Simulation summary

At the v2-sregTM level, hexagonal Ti₂Nb₂GaC₃ (space group P6₃/mmc) shows a density of states within about 0.4 eV of the Fermi level of 0.443 states/eV per atom.

At the rVV10 level, a neutral Se vacancy (site 3 of 3) in monoclinic PdNb₂Se₆ (space group C2/m) (27 atoms per supercell) shows a density of states within about 0.4 eV of the Fermi level of 0.349 states/eV per atom.

According to r2SCAN+SOC, Te replacing Se (site 2 of 2) in triclinic La₆IrP₂Se₃ (space group P1̄) (1 out of 9) has a density of states within about 0.4 eV of the Fermi level of 0.521 states/eV per atom.

At the rVV10 level, Ta substituting for V in 1T-VS2 (space group P-3m1) (1 in 9) shows a density of states within about 0.4 eV of the Fermi level of 0.649 states/eV per atom, a spin polarisation near the Fermi level of 12.37 %, a net spin moment of the cell of 5.142 μB and a largest spin moment on one atom of 0.686 μB.

According to TASK, Cu replacing Au in hexagonal LaAuSi (space group P6₃/mmc) (dopant: Cu, 12.5%) has a density of states within about 0.4 eV of the Fermi level of 0.392 states/eV per atom.

At the optB88-vdW level, Pb replacing Au (site 4 of 4) in orthorhombic Ba₂Au₅As₃ (space group C222) (1 out of 15) shows a density of states within about 0.4 eV of the Fermi level of 0.366 states/eV per atom.

According to r2SCAN+D3(BJ), Nb substituting for Ti (next to 8 Ru) in Ti4MoRu3 (space group P4/mmm) (1 in 16) has a density of states within about 0.4 eV of the Fermi level of 0.524 states/eV per atom.

At the PBEsol level, O replacing N (next to 3 Ca and 3 Nb) in rhombohedral Ca₄HfNb₃N₈ (space group R3̄m) (dopant: O, 12.5%) shows a density of states within about 0.4 eV of the Fermi level of 0.321 states/eV per atom.